First-principles data

tetragonal Cu1 Ga2 Ir4 Mn1 (space group P4/mmm) | GGA-PBEsol (remark: not the ground state) | density 15.97 g/cm³ | mean distance to the nearest neighbour 2.586 Å | lattice constant a 4.218 Å | lattice constant c 6.000 Å | mean distance from the Ir site to its 8 nearest neighbours 2.588 Å
monoclinic ordered RuSi0.5Ge0.5 (space group P21) | GGA-PBEsol | density 9.317 g/cm³ | mean distance to the nearest neighbour 2.410 Å | lattice constant a 4.754 Å | lattice constant b 4.762 Å | lattice constant c 4.769 Å | β of the conventional cell 90.95 °
rhombohedral Al1 Fe1 Ga1 Sc4 Zn1 (space group R3m) | r²SCAN | density 4.641 g/cm³ | mean distance to the nearest neighbour 2.778 Å | lattice constant a 4.656 Å | lattice constant c 22.74 Å | mean distance from the Fe site to its 8 nearest neighbours 2.810 Å
orthorhombic Al3 As5 Ga4 Sb2 (space group Imm2) | r²SCAN | density 4.731 g/cm³ | mean distance to the nearest neighbour 2.497 Å | lattice constant a 4.114 Å | lattice constant b 4.115 Å | lattice constant c 40.56 Å | mean distance from the Sb site to its 4 nearest neighbours 2.609 Å